Computed values

[r2SCAN+rVV10] PdIn2GeTe5 (P-3m1): magnetic moment = 0.00 μB per atom